Formula  Symmetry  Method  Remark  net magnetization [Bohr magnetons per atom]
Ba7Cu8HgSi16O48  P1  HSE06  the magnetic order is undecided  0.00